First-principles data

Task: estimate the PBEsol result for monoclinic Sr₂SiO₄ in #11.
Answer: electron band mass 0.44 m0

Q: What does HSEsol+SOC give for rhombohedral RbLi₂InCl₆ in #148?
A: The electron band mass is 0.73 m0.